DFT results

According to rev-vdW-DF2, the reaction H2* → 2 H* on Mo(110) precovered with 8.9 Cl per nm² (1.12 nm² cell) has a breaking H–H bond length in the transition state of 0.98 Å, an absolute value of the transition-state imaginary frequency, frozen slab of 420 cm^-1, a q<sub>Bader</sub>(ads) at the TS of -0.23 e and a ZPE(TS) − ZPE(reactant state) of 0.04 eV.
According to rev-vdW-DF2, H<sub>2</sub>_ads → 2 H_ads on Ru(0001) (CO precoverage = 9.8 nm⁻²) (1.02 nm² surface supercell) has a breaking H–H bond length in the transition state of 1.18 Å, an absolute value of the transition-state imaginary frequency, frozen slab of 806 cm^-1, a q<sub>Bader</sub>(ads) at the TS of -0.09 e and a ZPE(TS) − ZPE(reactant state) of -0.09 eV.
At the rev-vdW-DF2 level, the reaction H2* → 2 H* on Si-terminated tetragonal MoSi2(112) precovered with 14.5 O per nm² (1.24 nm² surface supercell) (remark: the layer has a lower arrangement that the search missed; the surface itself rearranges; may include a further rebuilding of the surface) shows a breaking H–H bond length in the transition state of 0.90 Å, an absolute value of the transition-state imaginary frequency, frozen slab of 774 cm^-1, a q<sub>Bader</sub>(ads) at the TS of -0.20 e and a ZPE(TS) − ZPE(reactant state) of -0.03 eV.